DFT results

r²SCAN+SOC gives Y₂PtIn (space group No. 123) a mean atomic volume of 23.9 Å³ per atom.
PBEsol predicts that Ir₃Rh₅ (space group No. 123) has an elastic stiffness c33 of 526.8 GPa, an elastic stiffness c44 of 234.3 GPa, a ν (Hill average) of 0.246, an isotropic aggregate VP of 6.004 km s⁻¹, a S-wave velocity of the polycrystalline material of 3.484 km s⁻¹ and a Debye temperature from elastic constants of 480.9 K.
HSE06 gives a neutral arsenic vacancy (site 6 of 7) in Ga₃Al₅As₇Sb (space group No. 8) (relative to the pure elements, supercell of 32 atoms) (remark: doubtful: it includes the strain energy of another functional's geometry) a formation energy of 4.24 eV.
PET-OMat-S (machine-learned potential) predicts that La₃Sb₂S (101̄0) (space group No. 164) (7.7 Å thick layer) has a surface energy per unit area of 1.01 J/m^2.
r²SCAN-L predicts that a neutral H interstitial in LaY4Se5 (space group R-3m) (30-atom cell) has a density of states within about 0.4 eV of the Fermi energy of 0.490 states/eV per atom.
HSE06 gives a (001) film of HfCoAl2 (about 13 Å thick (on the ordered crystal's own axes), with Ga for the outermost Al) a workfunction of 4.20 eV.
PBEsol gives W₄Mo₂C₃ (010) (space group No. 8) (9.0 Å thick layer) a surface energy per unit area of 3.52 J/m^2.
LDA predicts that a sheet of SnSSe (space group P63mc) (2 layers) has a CBM effective mass of 0.33 m₀.